Calculated properties

Pb₂FeTaO₆ [P4/mmm, no. 123] by GGA-PBEsol (remark: not the ground state) => net magnetization 0.4 Bohr magnetons per atom
Ni₂Mo₃O₈ [P6₃mc, no. 186], +1% strain applied along the [0001] axis by SOGGA (remark: doubtful: a label or description may not fit the structure that was computed) => net magnetization 0.3 Bohr magnetons per atom
CrFe₅Al₄ [P4/mmm, no. 123] by AM05 => net magnetization 0.0 Bohr magnetons per atom
TiCoPtZn [I-4m2] by PBEsol+SOC => net magnetization 0.0 Bohr magnetons per atom
Rb2LiCrI6 [P-3m1], -1.5% biaxial strain in the (0001) plane by MS0 => net magnetization 0.3 Bohr magnetons per atom
FeSeSN₃Cl₂ [P-1, no. 2] by r²SCAN+rVV10 => net magnetization 0.4 Bohr magnetons per atom
SrCaFeN₂ [C2/m, no. 12], -0.75% strain applied along the [100] axis by r²SCAN => net magnetization 0.0 Bohr magnetons per atom
CoRh₂Se₄ [C2/m, no. 12] by BEEF-vdW => net magnetization 0.1 Bohr magnetons per atom